Simulation summary

HSE06-D3(BJ)//r2SCAN+rVV10 with a CCSD(T) cluster correction run on otherwise H-covered Ge(110), reaction GeH3* + H* → GeH2* + H2(g) (elimination from an adsorbed fragment; the group's H leaves with the other site's H) at two bonded surface atoms (Ge-GeH3 and Ge-H), 1.36 nm² cell (remark: not checked against measurements; other bonds change too) finished: barrier for the back reaction of the adsorbed products = 0.33 eV
HSE06 ΔSCF run on As-terminated In0.5Ga0.5As(001) capped with Al2O3, Al atom (bonded to 2 O at 1.78 to 1.82 Å, 1 F at 1.88 Å and 1 As at 2.45 Å; bonded to the added F; 1.1 Å into the amorphous Al2O3 from the interface) at an O vacancy with added F (charge +1; 0.9 Å into the amorphous Al2O3 from the interface) in a stack (remark: atoms' shifts narrowly missed their lab check; one small model of the interface; the alloy is an ordered stand-in; the frozen core made Al's shifts 12% off in test molecules) finished: ΔEB(Al 2p) referenced to the average line position inside the a-Al2O3 layer without the defect = 0.37 eV
r2SCAN+rVV10 run on AlN (wurtzite), Zn content 25% and Sn content 25% of cation sites, 0 GPa, one Al24Zn12Sn12N48 quasirandom supercell, spatially uniform +P to −P switching through P6_3/mmc finished: volume per cation at the transition state = 22.75 Å3, ratio of lattice constants c/a at the transition state = 1.323, theoretical E_gap (at the transition state) = 0.62 eV
optB88-vdW//rev-vdW-DF2 run on reaction Mo(C6H6)2* → Mo(cyclo[CCHCHCHCHCH])(C6H6)* + H* on Mo(321) precovered with 10.8 O per nm², slab area 1.67 × 10⁻¹⁴ cm² per cell (remark: the same calculation in rev-vdW-DF2 missed its lab check on clean surfaces' barriers; includes a transfer of charge that depends on the cell, and is probably overstated; an adsorbed state may be short-lived; it may split as it lands) finished: activation energy from the adsorbed reactant = 0.80 eV
DD-PBE0 on HSE06 geometries run on alpha-Al2O3, La_{Al}–Cu_{i}, charge +3, spin 1, about C1 symmetry, nucleus: O with 1 Cu at 1.91 Å and 4 Al at 1.95 to 2.11 Å, 1.91 Å from the atom with the most spin finished: ¹⁷O Fermi contact term = -20.3 MHz, uniaxial hyperfine constant b of the oxygen-17 nucleus (A∥ = a + 2b) = -15.5 MHz, ¹⁷O NQCC = -3.68 MHz, local spin population from Voronoi analysis = 0.162 electrons
DD-PBE0 on HSE06 geometries run on bixbyite In2O3, Hf_{In}–F_{i}, charge +1, spin 1/2, on the In site with 6 O at a mean 2.19 Å, about C1 symmetry, nucleus: In with 6 O at 2.11 to 2.34 Å, 2.34 Å from the atom with the most spin (remark: a lower, rearranged state exists; the isotropic part lacks core polarization) finished: A_iso(¹¹⁵In) = -36.4 MHz, ¹¹⁵In dipolar hyperfine coupling T (A∥ = A_iso + 2T) = -1.25 MHz
LAK on r2SCAN geometries run on a-In-Zn-O (cation ratio In:Zn = 1:2), O atom (bonded to 1 In and 3 Zn at 1.90 to 2.22 Å), quenched structure 5, no defects (remark: such values missed their lab check; a learned potential made the glass) finished: ¹⁷O C_Q = 1.59 MHz
HSE06 ΔSCF on r2SCAN+rVV10 geometries run on Si(111) slab with every first-layer Si terminated by a single OH, Cl atom (in Cl2MoO2; bonded to Mo; one of 2 alike) of reacted MoO2Cl2 (split into Cl2MoO (on O) and O (on Si)), adsorption density 0.87 nm⁻² (remark: its lab check passed, but had no case like this; an idealized termination; other products may be lower) finished: EB(Cl 2p3/2) (adsorbate-free surface E_vac = 0, calibrated to one experimental line) = 202.13 eV
HSE06-D3(BJ)//r2SCAN+rVV10 run on uncovered (10-10) face of ZnO in the wurtzite structure, reaction WF5* → WF4* + F* (further dissociation; following WF6 → WF5* + F*; the grafted W is bonded to one O of the surface), slab model with a 1.34 nm² lateral cell (remark: not checked against measurements) finished: activation barrier relative to an intermediate = 0.48 eV, backward barrier from an intermediate = 0.46 eV
DFT (LDA) run on zinc blende GaN with Li on 16.7% of the cation sites and Ta on 16.7% of the cation sites, stress-free, one quasi-random Ga32Li8Ta8N48 cell (remark: not checked against measurements) finished: lattice parameter a = 4.519 Å
rev-vdW-DF2 run on amorphous SiO2 slab bearing 4.1 OH per square nanometer of surface, band of the antisymmetric C-H stretch of CH3 bonded to C (2 modes per cell) at the reacting site after the step O-H* + O-Si(nPr)Cl2* → (O)2Si(nPr)Cl* + HCl (earlier: Si(nPr)Cl3 binds at O-H and loses Cl as HCl), computational cell 1.5 nm² in area (remark: not checked against measurements; one small patch, and a learned potential made the glass; the product may have lower forms) finished: IIR per cell (E ⊥ surface) = 3.7 km/mol
ωB97X-D3(BJ) run on ligand redistribution HfH3Cl(g) + AlH3(g) → HfH4(g) + AlH2Cl(g) finished: length of the reacting Hf–Cl bond in the first reactant = 2.32 Å, Mayer bond order of the first reactant's reacting hafnium–chlorine bond = 1.15, q(Hf) (Hirshfeld, reactant 1) = 0.72 e, second reactant's reacting Al–H bond length = 1.59 Å, Mayer bond order in reactant 2 of the Al–H bond involved in the reaction = 0.95, Hirshfeld charge of the aluminum atom in the second reactant = 0.49 e
ωB97M-V/SMD//B3LYP-D4 run on the aqueous cleavage of the Hf-O bond of Hf(OH)3-OHf(OH)3 (a cluster model of HfO2) by H2O2 (keeping its O-O bond), 3 further explicit waters, etchant at 1 mol/L, a path on which the metal first binds the new group (remark: this method missed its lab check; includes the metal's uptake of water; the metal may hold too few waters; forms with a further bridge, which can be much lower, were left out) finished: electronic energy ΔE of the prereaction complex referenced to the free reactants = -159.7 kJ/mol, electronic energy of the Hf–O bond-forming first transition state with respect to the separated reactants = -160.7 kJ/mol, electronic energy ΔE of intermediate 1 (bond unbroken, new ligand other than H₂O on the metal centre) with respect to the free reactants = -166.1 kJ/mol, electronic energy ΔE of the second TS (transfer of H) measured from the separated reactants = -164.6 kJ/mol, electronic energy of the second intermediate (bond intact, new non-water ligand on the metal) relative to separated reactants = -192.0 kJ/mol, E_elec(TS3, H transfer) − ΣE_elec(isolated reactants) = -189.2 kJ/mol
r2SCAN+rVV10 on rev-vdW-DF2 geometries run on bare Ni(111), ordered monolayer of the phosphonic acid C18H39O3P (R-PO(OH)2 → RPO3H* + ½ H2, R = octadecyl), 3.85 molecules per nm², 1 per cell (remark: not checked against measurements) finished: reaction energy per molecule relative to the uncoated surface and gas-phase molecules (negative = favorable) = -3.24 eV, bare-substrate work function = 5.01 eV
r2SCAN+rVV10 run on short-circuited TiN(111)/Pca2_1-ZrO2(001)/TiN(111) heterostructure with each electrode terminated by its Ti plane, 8 cation planes thick, rock-salt TiN strained to fit the film, abrupt single-domain model, polarization counted from cubic fluorite, with 1/2 O added for each outermost cation at its top interface, polarized away from the top interface, at the interface that the polarization points toward (remark: not checked against measurements; the film reconstructed here) finished: interfacial separation (outermost film cations to first electrode plane) = 2.60 Å, buckling of the interfacial electrode plane = 0.27 Å, σ_Bader (electrode half next to the interface) = 5.75 e/nm², mean Bader charge q_Bader of the film's outermost O = -1.42 e, Δz_max of the film's O beyond its outermost cations = 1.52 Å
r2SCAN on HSE06 geometries run on beta-Si3N4 (space group #176), Tc_{Si} defect, charge +1, spin 1, about Cs symmetry, nucleus: Si with 4 N at 1.72 to 1.73 Å, 3.0 Å from the atom with the most spin, mean of 2 alike (remark: the isotropic part lacks core polarization) finished: isotropic hyperfine constant a(²⁹Si) = -8.65 MHz, axial spin-dipolar term b of the ²⁹Si A-tensor (A∥ = a_iso + 2b) = -1.13 MHz
harmonic transition-state theory on r2SCAN+rVV10//rev-vdW-DF2 run on reaction Hf(HN(CH3)2)CpN* → HfCpN* + HN(CH3)2* on Hf/N-terminated HfN(100) (remark: the same calculation in rev-vdW-DF2 missed its lab check on barriers) finished: log10 of the forward rate constant in s⁻¹ at 200 °C = 8.9, log10 of the forward rate constant in s⁻¹ at 300 °C = 9.6, log10 of the forward rate constant in s⁻¹ at 400 °C = 10.0, 300 °C reverse rate constant per site at unit coverages, log10(k/s⁻¹) = 5.3
LAK ΔSCF on r2SCAN geometries run on a-In-Zn-O (cation ratio In:Zn = 1:1), O atom (neighbours Zn at 1.93 Å (which has 4 O), In at 2.03 Å (4 O), Zn at 2.05 Å (5 O), Zn at 2.08 Å (4 O); 2.42 Å from the defect) at an O vacancy (charge +2; the missing O was bonded to 2 In and 2 Zn; nearest metals In at 2.4 Å, In at 2.7 Å, Zn at 2.7 Å, Zn at 2.7 Å and Zn at 2.7 Å) (remark: not checked against measurements; a learned potential made the glass; without the cell's charged background, about 0.2 eV higher per unit of positive charge) finished: O 1s core-level binding energy shift relative to the O average in the defect-free film = 0.70 eV
r2SCAN+rVV10 run on amorphous InGaZnO4 with 6.9 OH per nm², band of the Ga-O stretch of OH bonded to Ga and W (mixed with the antisymmetric W-F stretch of F bonded to W; Ga-F stretch of F bonded to Ga and W; one mode per cell) at the reacting site before the step O-WF5* + H2O → O-WF4(OH)* + HF (earlier: WF6 binds at O-H and loses F as HF), 1.2 nm² cell (remark: one small patch, and a learned potential made the glass) finished: average length of the stretching bonds = 1.967 Å, Cartesian harmonic force constant k coupling the two atoms along their bond = 6.4 eV/Å², band composition (share of the assigned motion) = 39 %
HSE06 on r2SCAN geometries run on amorphous Ga2O3, O atom (bonded to 3 Ga; 3.63 Å from the defect) at interstitial H (charge +1; as a hydroxyl; nearest metals Ga at 2.5 Å, Ga at 2.5 Å, Ga at 2.8 Å, Ga at 2.9 Å and Ga at 3.2 Å) (remark: such values missed their lab check; a learned potential made the glass; includes a lasting rearrangement of the glass) finished: ¹⁷O C_Q = 4.78 MHz
LC-ωPBE-D3(BJ)/SMD//B3LYP-D4 run on HF/H3O⁺ etching of the Si-H bond of the Si(GeH3)3-H cluster (model for SiGe) in water, reactants plus 3 explicit H2O, preformed etchant complex conc. 1 M, direct non-adduct route (remark: this method missed its lab check; the change with temperature is unreliable) finished: log10 of the reaction rate per bond in 1/s from the Eyring equation at 80 °C with the preassociated etchant complex at 1 M = -5.2
hybrid DFT (HSE06) run on cubic Y2O3 (space group Ia-3), Ca on Y's site next to F on O's site, charge +1, spin 1/2, on the Y site with 6 O at a mean 2.28 Å, about C1 symmetry, nucleus: O with 4 Y at 2.26 to 2.34 Å, 2.86 Å from the atom with the most spin finished: p contribution to the site's PAW-sphere spin magnetisation = 0.051 electrons
binary-encounter-Bethe (BEB) theory on Hartree-Fock orbitals with an ωB97M-V threshold run on gaseous InMe2(NCO), name: (isocyanato)dimethylindium (remark: this method missed its lab check) finished: maximum of the total ionization cross section σ_ion(E) for electron collisions = 13.7 Å²
hybrid DFT (HSE06) run on zircon-type HfSiO4, La_{Hf}–Y_{Hf}, charge 0, spin 1, about C1 symmetry, nucleus: O with 1 Si at 1.62 Å, 1 Hf at 2.15 Å and 1 Y at 2.60 Å, 6.67 Å from the atom with the most spin (remark: the defect's images may have set the spin's place) finished: smallest-magnitude principal value of the ¹⁷O hyperfine tensor = 21.3 MHz, ¹⁷O HFC principal value Aii (second largest in magnitude) = 21.9 MHz, ¹⁷O HFC principal value Aii (greatest in magnitude) = -92.1 MHz, core-polarization contribution to the ¹⁷O isotropic hyperfine coupling constant = 32.1 MHz